Simulation summary

With r2SCAN meta-GGA, we obtain for LaYHf2O7 in Imma a calculated widest band gap in the vicinity of the Fermi level of 4.312 eV and a calculated E_gap (HOMO-LUMO) of 4.312 eV.